{"formula": "diamond cubic Si", "sg": "Fd-3m", "case": "interstitial Fe next to interstitial H, charge +1, spin 1, about Cs symmetry, nucleus: Si with 1 H at 1.64 Å, 4 Si at 2.36 to 2.55 Å and 1 Fe at 2.44 Å, 2.44 Å from the atom with the most spin", "xc": "PBEsol on HSE06 geometries", "remark": "the isotropic part lacks core polarization", "isotropic part of the ²⁹Si hyperfine tensor [MHz]": 15.1, "²⁹Si anisotropic hyperfine parameter b (with A∥ = a + 2b) [MHz]": -2.19}
{"formula": "4H-SiC", "sg": "P6₃mc", "case": "V_Si-Oᵢ pair, 4H polytype, charge +1, spin 1/2, on the hexagonal site of Si, about Cs symmetry, nucleus: Si with 4 C at 1.84 to 1.89 Å, 1.84 Å from the atom with the most spin, mean of 3 alike", "xc": "PBEsol on HSE06 geometries", "remark": "a lower, rearranged state exists; the isotropic part lacks core polarization", "isotropic part of the ²⁹Si hyperfine tensor [MHz]": 22.8, "²⁹Si anisotropic hyperfine parameter b (with A∥ = a + 2b) [MHz]": 0.23}